Calculations on an ordered monolayer of the carboxylic acid C7H5F9O2 (R-COOH → RCOO* + ½ H2, R = 1H,1H,2H,2H-perfluorohexyl) on clean Ni(111) (2.4 molecules per nm², 1 per cell) with rev-vdW-DF2 (remark: this kind of calculation missed its lab check; such tilts were far too large) yield a polar angle of the tail axis measured from the substrate normal of 65 degrees. With rev-vdW-DF2, we obtain for an ordered monolayer of the thiol C6H5F9S (R-SH → RS* + H*, R = 1H,1H,2H,2H-perfluorohexyl, H* on a surface anion) on bare AlN(10-10) (2.16 molecules per nm², 1 per cell) (remark: this kind of calculation missed its lab check; such tilts were far too large) a polar angle of the tail axis measured from the substrate normal of 65 degrees. Calculations on an ordered monolayer of the carboxylic acid C13H23F3O2 (R-COOH → RCOO* + ½ H2, R = 12,12,12-trifluorododecyl) on clean Ir(111) (3.93 molecules per nm², 1 per cell) with rev-vdW-DF2 (remark: this kind of calculation missed its lab check; such tilts were far too large) yield a polar angle of the tail axis measured from the substrate normal of 46 degrees. Calculations on an ordered monolayer of the phosphonic acid C18H39O3P (R-PO(OH)2 → RPO3H* + ½ H2, R = octadecyl) on bare Co(0001) (3.17 molecules per nm², 1 per cell) with rev-vdW-DF2 (remark: this kind of calculation missed its lab check; such tilts were far too large) yield a polar angle of the tail axis measured from the substrate normal of 57 degrees. Calculations on an ordered monolayer of the phosphonic acid C10H6F17O3P (R-PO(OH)2 → RPO3* + H2, R = 1H,1H,2H,2H-perfluorodecyl) on clean Au(111) (2.29 molecules per nm², 1 per cell) with rev-vdW-DF2 (remark: this kind of calculation missed its lab check; such tilts were far too large; without the herringbone reconstruction) yield a polar angle of the tail axis measured from the substrate normal of 55 degrees. With rev-vdW-DF2, we obtain for an ordered monolayer of the phosphonic acid C6H6F9O3P (R-PO(OH)2 → RPO3H* + H*, R = 1H,1H,2H,2H-perfluorohexyl, H* on a surface anion) on bare GaN(10-10) (3.04 molecules per nm², 1 per cell) (remark: this kind of calculation missed its lab check; such tilts were far too large; protons moved, so the layer isn't quite the equation's product) a polar angle of the tail axis measured from the substrate normal of 39 degrees.